DFT results

compound, symmetry, system, theory, result
CoNb3 (111), "Pm-3n, cubic", -, r²SCAN, meta-GGA (r2SCAN) adsorption energy for *F -2.576 eV
Mg15Zn9Se16S8, P1, no spin, r2SCANh, heat of formation -1.32 eV/atom
AgBO4Zn2, "P21/c, monoclinic", -, HSE, calculated lowest direct bandgap 2.60 eV; calculated Eg (with SOC) 2.14 eV; mass density 4.84 g/cm3; E_hull (compound itself excluded from the hull) 50 meV/atom
GaIr17La27, "P1, triclinic", -, r²SCAN, calculated band gap 0.00 eV
Ir5Mn, "C2/m, monoclinic", -, r²SCAN, largest atomic magnetic moment 3.47 μ_B; saturation magnetic polarisation Js 0.00 T; absolute spin polarisation at the Fermi level 0.00 %; min(E_non-FM) − EFM -79 meV per magnetic atom
Al2Ba6O10, "I4/m, tetragonal", -, r²SCAN, ion-clamped dielectric constant (r²SCAN) 3.53
ordered LaSe1.75S0.25, "P1, triclinic", -, HSE, calculated band gap 0.58 eV
Mo4O12Sr, "Im-3m, cubic", -, r2SCAN+U, modulus of rigidity 128 GPa; tensile modulus 322 GPa
Sc3Si8Zr, "Pmm2, orthorhombic", -, r²SCAN, heat of formation -0.55 eV/atom
LaLi3Pd2 (001), "C2/m, monoclinic", -, r²SCAN, workfunction 2.72 eV
LaPd2Si2 (103), "I4/mmm, tetragonal", -, the study of adsorption in HSE06 (starting from r2SCAN's structures), E_ads(H) from HSE06 -0.572 eV; energy of adsorption of CO from the Heyd–Scuseria–Ernzerhof (HSE06) functional -1.16 eV; ΔE_ads(H) − ΔE_ads(CO) (HSE06) 0.58 eV
Ag3BaGa2, "Cmcm, orthorhombic", -, r²SCAN, heat of formation -0.27 eV/atom
Mn3N8Sr8 (010), "C2/m, monoclinic", -, RPBE, RPBE Ead(OH) -2.31 eV; RPBE Ead(OOH) 1.02 eV; E_ads(OH) − E_ads(OOH) (RPBE) -3.337 eV
CrMg2N3, "Cmc21, orthorhombic", -, HSE, calculated lowest direct bandgap 1.76 eV
O6ThTi2 (111), "C2/c, monoclinic", -, the study of adsorption in HSE06+D4 (starting from r2SCAN's structures), OH adsorption energy (HSE06+D4) 1.764 eV
Rh3Sn2Tb, "P-3m1, trigonal", face: (0 0 1), "a learned potential, on slabs that it relaxed and DFT didn't", "⟨γ⟩_Wulff (MLIP-relaxed slabs, not DFT-relaxed) 1.45 J/m^2; area fraction of the dominant facet family in the Wulff shape (MLIP-relaxed slabs, no DFT relaxation) 56 %; flatness of the Wulff construction from slabs optimized with a machine-learned interatomic potential and not with DFT 1.24; Wulff shape elongation (MLIP-relaxed slabs, no DFT relaxation) 1; sphericity Ψ of the Wulff construction from slabs optimized with a machine-learned interatomic potential and not with DFT 0.92; Wulff area fraction of {001} from slabs relaxed with a machine-learned potential and not with DFT 1 %"